At the r2SCAN level, platinum phosphide (Pt₃P₂) (C2/c) shows a DOS at EF of 0.25 per eV per atom.
At the r2SCAN level, the W-Mn compound W₅Mn (Cmmm) shows a DOS at EF of 0.55 per eV per atom.
According to r2SCAN, nickel molybdenum sulfide (NiMo₃S₄) (P1̄) has a DOS at EF of 0.35 per eV per atom.
According to r2SCAN, Mn2C (Pbcn) has a DOS at EF of 0.52 per eV per atom.
According to r2SCAN, the V-Cr-Ru-Ga compound VCrRuGa (F4̄3m) has a DOS at EF of 0.56 per eV per atom.
At the r2SCAN level, lanthanum platinum germanide (LaPtGe₂) (Cmcm) shows a DOS at EF of 0.33 per eV per atom.
At the r2SCAN level, Hf₂Ru₅B₂As (P4/mbm) shows a DOS at EF of 0.30 per eV per atom.
According to r2SCAN, the In-Sn compound In₂Sn₅ (Immm) has a DOS at EF of 0.48 per eV per atom.
According to r2SCAN, lanthanum palladium germanide (La₂PdGe₃) (Imm2) has a DOS at EF of 0.38 per eV per atom.
At the r2SCAN level, calcium gallium nitride (CaGaN) (P4/nmm) shows a DOS at EF of 0.14 per eV per atom.
According to r2SCAN, the Sc-Pt-Zn compound Sc₃Pt₄Zn₄ (Immm) has a DOS at EF of 0.41 per eV per atom.
At the r2SCAN level, the Ca-Ta-Nb-Ir compound CaTaNbIr₂ (I4̄m2) shows a DOS at EF of 0.55 per eV per atom.
According to r2SCAN, sodium copper chromium telluride (Na₂Cu₂CrTe₄) (C2/m) has a DOS at EF of 0.28 per eV per atom.
According to r2SCAN+U, vanadium oxide (V₆O₁₁) (Cmcm) has a DOS at EF of 0.029 per eV per atom.
At the r2SCAN level, the Nb-Pt-Cu compound NbPt₆Cu (P4/mmm) shows a DOS at EF of 0.81 per eV per atom.
At the r2SCAN level, the Sr-Cu-Au-Zn compound Sr₂CuAu₄Zn₃ (P4̄m2) shows a DOS at EF of 0.43 per eV per atom.
According to r2SCAN, the Ni-Cu-Sn compound NiCu₁₄Sn (Amm2) has a DOS at EF of 0.32 per eV per atom.
According to r2SCAN, the Y-Pt-Zn compound Y₂PtZn (Amm2) has a DOS at EF of 0.76 per eV per atom.
At the r2SCAN level, the Ta-Nb-W compound Ta₅NbW₆ (Immm) shows a DOS at EF of 0.75 per eV per atom.
According to r2SCAN, the V-Ni-Cu compound VNi₁₂Cu₃ (P4/mmm) has a DOS at EF of 0.85 per eV per atom.
According to r2SCAN, double hexagonal close-packed elemental cerium has a DOS at EF of 1.92 per eV per atom.
At the r2SCAN level, TiPdAg (P4/nmm) shows a DOS at EF of 0.52 per eV per atom.
According to r2SCAN+rVV10, barium gold indium sulfide (BaAu₂InS₄) (I222) has a DOS at EF of 0.32 per eV per atom.
According to r2SCAN, BaCaGa2 (Cmcm) has a DOS at EF of 0.28 per eV per atom.
According to r2SCAN, the V-Pd-Cu compound VPd₅Cu₄ (Pmma) has a DOS at EF of 0.45 per eV per atom.
At the r2SCAN level, the Hf-Mo-Zn compound Hf₂MoZn (P4/mmm) shows a DOS at EF of 0.86 per eV per atom.
At the r2SCAN level, the Ag-Sn compound Ag₆Sn₅ (C2/c) shows a DOS at EF of 0.36 per eV per atom.
At the r2SCAN level, La2Si (Pnma) shows a DOS at EF of 0.53 per eV per atom.
According to r2SCAN, calcium rhodium boride (CaRh₄B) (P6/mmm) has a DOS at EF of 0.92 per eV per atom.
At the r2SCAN level, the Ca-Y-Mg compound Ca₂YMg₂ (Cmmm) shows a DOS at EF of 0.83 per eV per atom.
At the r2SCAN level, the Ca-Ni-Ir compound CaNi₄Ir₂ (I4/mmm) shows a DOS at EF of 0.69 per eV per atom.
At the r2SCAN level, ZrSi2-type LuGe₂ shows a DOS at EF of 0.37 per eV per atom.